Computed values

Cu2BeSiTe4 (I-42m), point defect Si_Be
functional: DFT-HSE06
transition level above valence band (+2/+1): 0.07 eV
transition level below conduction band (+2/+1): 0.75 eV
transition level above valence band (+1/0): 0.27 eV
transition level below conduction band (+1/0): 0.54 eV